DFT results

An N atom (in a molecule with no bond to the surface; bonded to 2 C and Hf; one of 4 alike) of intact adsorbed Hf(NEt2)4 on SiO$_{2}$(101) (α-cristobalite, OSiMe3: 2.4 nm⁻², OH: 2.4 nm⁻²) (surface coverage 0.61 nm⁻²) was studied in PBEsol ΔSCF on r2SCAN+rVV10 geometries (remark: not checked against measurements; one of several forms of this termination), where its N 1s binding energy shift with respect to N bonded to 2 C and Hf in gas-phase tetrakis(diethylamido)hafnium equals -0.78 eV. An N atom (in C8H25N4Sn; bonded to 2 C and Sn, and to Hf of the surface) of reacted Sn(NMe2)4 (turned into C8H25N4Sn (with H from the slab, on Hf and O)) on hydroxylated m-HfO$_{2}$(-111) with 2.3 terminal OH, 2.3 bridging OH and 2.3 H$_{2}$O per nm² (surface coverage 0.76 nm⁻²) was studied in r2SCAN ΔSCF on r2SCAN+rVV10 geometries (remark: not checked against measurements; other products may be lower), where its N 1s core-level shift relative to N bonded to 2 C and Sn in gas-phase Sn(NMe2)4 equals -0.43 eV, its ΔBE_initial(N 1s) vs. N bonded to 2 C and Sn in Sn(NMe2)4(g) equals 0.86 eV and its final-state contribution to the N 1s core-level shift vs. N bonded to 2 C and Sn in gas-phase Sn(NMe2)4 equals -1.29 eV. Within r2SCAN ΔSCF on r2SCAN+rVV10 geometries, an N atom (in C6H18N3Sn; bonded to 2 C and Sn; one of 3 alike) of reacted Sn(NMe2)4 (split into C6H18FN3Sn (with F from the slab, with no bond to the surface) and C2H6N (on Si)) on Si(100)-(2×1) with two F atoms per dimer, one at each end (surface coverage 0.85 nm⁻²) (remark: not checked against measurements; other products may be lower) is found to have a N 1s core-level shift relative to N bonded to 2 C and Sn in gas-phase Sn(NMe2)4 of 0.65 eV, a ΔBE_initial(N 1s) vs. N bonded to 2 C and Sn in Sn(NMe2)4(g) of 1.75 eV and a final-state contribution to the N 1s core-level shift vs. N bonded to 2 C and Sn in gas-phase Sn(NMe2)4 of -1.10 eV. An N atom (bonded to O and Co, and to 3 Mo of the surface) of intact adsorbed Co(CO)3(NO) on clean Mo(110) surface (surface coverage 0.89 nm⁻²) was studied in PBEsol ΔSCF on r2SCAN+rVV10 geometries (remark: not checked against measurements), where its N 1s CLS with the bare substrate's work function added, vs. gaseous Co(CO)$_{3}$(NO) (N site bonded to O and Co) equals -4.63 eV. An N atom (in C6H18N3Sn; bonded to 2 C and Sn, and to Ge of the surface; one of 2 alike) of reacted Sn(NMe2)4 (split into C6H18N3Sn (on Ge) and C2H6N (on Ge)) on clean Ge(100)-p(2×2) with buckled dimers (surface coverage 0.78 nm⁻²) was studied in HSE06 ΔSCF on r2SCAN+rVV10 geometries (remark: not checked against measurements; other products may be lower), where its N 1s core-level shift relative to N bonded to 2 C and Sn in gas-phase Sn(NMe2)4 equals 0.19 eV. Within PBEsol ΔSCF on r2SCAN geometries, N on O's site next to S on O's site in β-Ga2O3 in C2/m (charge +3, on the O site with 3 Ga at 1.84 to 1.94 Å, atom: N with 1 S at 1.62 Å and 3 Ga at 1.95 to 2.26 Å, part of the defect) (remark: such values missed their lab check) is found to have a N 1s BE shift referenced to the nitrogen-on-oxygen defect with charge -1 of 3.24 eV. Within PBEsol ΔSCF on r2SCAN+rVV10 geometries, an N atom (in C6H18N3Ti; bonded to 2 C and Ti; one of 3 alike) of the adsorbed product of the step O-H* + Ti(NMe2)4 → O-Ti(NMe2)3* + HNMe2 on (0001)-oriented 4H-SiC with a single OH attached to every outermost silicon atom (surface coverage 1.02 nm⁻²) (remark: not checked against measurements; an idealized termination; the product may have lower forms) is found to have a N 1s XPS chemical shift vs. N bonded to 2 C and Ti in gas-phase Ti[N(CH3)2]4 of -0.05 eV. Within HSE06 ΔSCF, an N atom (bonded to 4 Ga at 1.87 to 1.98 Å; 2.0 Å from the defect's centre; 1.6 Å into the GaN from the interface at the Ga face (0001) of GaN) at a Ga dangling bond (backed by three N) (charge 0; spin moment 1 μB; 0.7 Å into the GaN from the interface at the Ga face (0001) of GaN) in a stack of SiO2 on the polar faces of GaN (remark: atoms' shifts narrowly missed their lab check; one small model of the interface; the mean of any spin-split line) is found to have a N 1s binding energy shift with respect to the same atom without the defect of -0.08 eV. Within HSE06 ΔSCF on r2SCAN geometries, N on P's site next to O on P's site in zinc-blende GaP in F-43m (charge +1, atom: N with 4 Ga at 1.96 to 2.09 Å, part of the defect) (remark: such values missed their lab check; one k-point can split like atoms by about 0.3 eV) is found to have a N 1s BE shift referenced to the nitrogen-on-phosphorus defect with charge 0 of 0.45 eV. An N atom (bonded to 4 Si at 1.79 to 1.93 Å; 4.4 Å from the defect's centre; 0.6 Å into the amorphous Si2N2O from the interface) at an N vacancy (charge +1; 3.2 Å into the amorphous Si2N2O from the interface) in a stack of Si$_{2}$N$_{2}$O on (001) silicon was studied in HSE06 ΔSCF (remark: atoms' shifts narrowly missed their lab check; one small model of the interface), where its N 1s chemical shift from the average binding energy in the bulk-like region of the amorphous Si$_{2}$N$_{2}$O in the absence of the defect equals 1.48 eV. Within PBEsol ΔSCF on r2SCAN geometries, B on Al's site next to Hf on Al's site in wurtzite AlN in P63mc (charge -1, atom: N with 1 B at 1.67 Å, 2 Al at 1.89 Å and 1 Hf at 2.07 Å, 1.7 Å from the defect) (remark: such values missed their lab check; the ground state's spin is unsure) is found to have a N 1s core-level binding energy shift from the defect-free crystal of -0.41 eV. An N atom (in C2H6N; bonded to 2 C, and to Ir of the surface) of the adsorbed product of the step Ta(NMe2)5 → Ta(NMe2)4* + NMe2* on bare Ir(111) (coverage 0.98 per nm²) was studied in RPBE ΔSCF on r2SCAN+rVV10 geometries (remark: not checked against measurements; the product may have lower forms), where its core-level N 1s binding-energy shift (relative to N bonded to 2 C and Ta in gaseous Ta(NMe2)5, a mean over 5 such atoms, after adding the adsorbate-free surface's work function) equals 0.08 eV. An N atom (bonded to 2 Si at 1.73 Å and 1 Ga at 1.94 Å; 2.6 Å from the defect's centre; 1.2 Å into the amorphous Si3N4 from the interface at the Ga face (0001) of GaN) at an N vacancy (charge 0; spin moment 1 μB; 3.4 Å into the amorphous Si3N4 from the interface at the Ga face (0001) of GaN) in a stack of Si3N4 on the polar faces of GaN was studied in HSE06 ΔSCF (remark: atoms' shifts narrowly missed their lab check; one small model of the interface; the mean of any spin-split line), where its N 1s binding energy shift with respect to the same atom without the defect equals 0.17 eV. Within PBEsol ΔSCF on r2SCAN+rVV10 geometries, an N atom (in C9H17N2Zr; bonded to 2 C and Zr) of the adsorbed product of the step O-H* + ZrCp(NMe2)3 → O-Zr(C5H5)(NMe2)2* + HNMe2 on hydroxylated (001) surface of monoclinic ZrO$_{2}$ with 7.5 bridging OH groups per nm² (surface coverage 0.93 nm⁻²) (remark: not checked against measurements; the product may have lower forms) is found to have a ΔE$_{B}$ N 1s relative to ZrCp(NMe2)3 in the gas phase, N with 2 C and Zr neighbours, averaged over 3 atoms of -0.55 eV. Within PBEsol ΔSCF on r2SCAN geometries, interstitial H adjacent to Si incorporated on the B sublattice in h-BN (at the measured lattice, charge 0, atom: N with 3 B at 1.45 to 1.46 Å, 2.9 Å from the defect) (remark: such values missed their lab check) is found to have a N 1s core-level binding energy shift from the defect-free crystal of 0.11 eV. An N atom (bonded to 3 Si at 1.76 to 1.86 Å; 5.2 Å from the defect's centre; 0.1 Å into the amorphous Si3N4 from the interface) at interstitial H (charge +1; 0.4 Å into the Si from the interface) in a stack of Si$_{3}$N$_{4}$ on (001) silicon was studied in HSE06 ΔSCF (remark: atoms' shifts narrowly missed their lab check; one small model of the interface), where its N 1s binding energy shift with respect to the same atom without the defect equals 0.25 eV. Within PBEsol ΔSCF on r2SCAN+rVV10 geometries, an N atom (bonded to 2 C and W) of intact adsorbed W(NtBu)2(NMe2)2 on bare Ru(0001) (coverage 0.63 per nm²) (remark: not checked against measurements; partly dissociated, with a bond stretched by over 18%; at best metastable, as a reacted form is lower) is found to have a core-level N 1s binding-energy shift (relative to N bonded to 2 C and W in gaseous W(NtBu)2(NMe2)2, after adding the adsorbate-free surface's work function) of -0.08 eV.